thermal ALD, film: Ti₅Si₃, starting surface: Ti₅Si₃(0001), mixed Si/Ti termination, pulse sequence: Ti(C₆H₆)₂, SiH₃N(CH₃)₂, doses: 10 Pa for 2 s then 100 Pa for 10 s, with 5 s purges by a mean-field microkinetic model on optB88-vdW//rev-vdW-DF2 (worse than guessing on published processes) (remark: this model missed its lab check; growth from the precursor alone may be false; the model has no sink for the precursor's carbon, so any that stays limits growth; no growth of Ti5Si3; that may be false, as this functional puts deposition too far uphill) → net GPC (Si, 100 °C) -0.0073 atoms/nm², net GPC (Ti, 100 °C) 0.00 atoms/nm², net GPC (Si, 200 °C) 0.056 atoms/nm², net GPC (Ti, 200 °C) 0.00 atoms/nm²